Within LAK on r2SCAN+rVV10 geometries, 2H-WSe2 (P63/mmc) with Cl on 1% of the Se sites (3.2×10²⁰ cm⁻³) (bulk layered crystal, periodic array of neutral dopants, at the undoped r2SCAN+rVV10 lattice, no spin-orbit coupling) (remark: the same calculation in HSE06 missed its lab check) is found to have an optical mass for the same number of electrons added to the frozen bands of the undoped host of 0.542 m0 and a bare plasma frequency ω_p of the pristine host under rigid-band n-type doping to the same carrier density of 0.906 eV.

diamond (Fd-3m) with Sb on 0.781% of the C sites (1.4×10²¹ cm⁻³) (periodic array of neutral dopants, at the undoped r2SCAN lattice, no spin-orbit coupling) was studied in DFT-r2SCAN (remark: the same calculation in HSE06 missed its lab check), where its optical mass for the same number of electrons added to the frozen bands of the undoped host equals 0.410 m0 and its bare plasma frequency ω_p of the pristine host under rigid-band n-type doping to the same carrier density equals 2.16 eV.

Within TASK on r2SCAN geometries, α-Ga2O3 (R-3c) doped with Si on 3.12% of the Ga sites (1.3×10²¹ cm⁻³) (neutral dopants in a periodic supercell, undoped r2SCAN lattice parameters, without SOC) (remark: the same calculation in HSE06 missed its lab check) is found to have an optical mass for the same number of electrons added to the frozen bands of the undoped host of 0.447 m0 and a bare plasma frequency ω_p of the pristine host under rigid-band n-type doping to the same carrier density of 2.00 eV.

α-Ga2O3 (R-3c) with Hf on 1.56% of the Ga sites (6.5×10²⁰ cm⁻³) (periodic array of neutral dopants, at the undoped r2SCAN lattice, no spin-orbit coupling) was studied in LAK on r2SCAN geometries (remark: the same calculation in HSE06 missed its lab check), where its optical mass for the same number of electrons added to the frozen bands of the undoped host equals 0.377 m0 and its bare plasma frequency ω_p of the pristine host under rigid-band n-type doping to the same carrier density equals 1.54 eV.

Within HSE06 on r2SCAN geometries, the P-4m2 phase of Si3Ge with zinc substituted for 6.25% of its germanium atoms (7.5×10²⁰ dopants per cm³) (ordered alloy, neutral dopants in a periodic supercell, undoped r2SCAN lattice parameters, without SOC) (remark: this method missed its lab check) is found to have a hole optical mass from rigid-band filling of the pure host to the same carrier concentration of 0.375 m0 and an unscreened plasma energy of the undoped host in the rigid-band approximation at the same hole concentration of 2.36 eV.

anatase TiO2 (I41/amd) containing 1.8×10²¹ cm⁻³ substitutional Cl on O sites (3.12% site fraction) (dopants neutral and periodically arranged, cell fixed at undoped r2SCAN, Wyckoff site symmetry m, no SOC) was studied in LAK on r2SCAN geometries (remark: the same calculation in HSE06 missed its lab check), where its optical mass for the same number of electrons added to the frozen bands of the undoped host equals 1.14 m0 and its bare plasma frequency ω_p of the pristine host under rigid-band n-type doping to the same carrier density equals 1.49 eV.

Within TASK on r2SCAN geometries, AlAs (space group F-43m) doped with Mg to 1.4×10²¹ cm⁻³ (6.25% substitution of Al) (neutral dopants in a periodic supercell, undoped r2SCAN lattice parameters, without SOC) (remark: the same calculation in HSE06 missed its lab check) is found to have a hole optical mass from rigid-band filling of the pure host to the same carrier concentration of 0.575 m0 and an unscreened plasma energy of the undoped host in the rigid-band approximation at the same hole concentration of 1.81 eV.

Within DFT-r2SCAN, the P-4m2 phase of Si3Ge with antimony substituted for 1.56% of its germanium atoms (1.9×10²⁰ dopants per cm³) (ordered alloy, neutral dopants in a periodic supercell, undoped r2SCAN lattice parameters, without SOC) (remark: the same calculation in HSE06 missed its lab check; the sampled k-points may miss some valleys) is found to have a m*_opt (undoped host + jellium, same electron concentration) of 0.451 m0 and an unscreened ω_p of the jellium-compensated pristine host at equal electron concentration of 0.759 eV.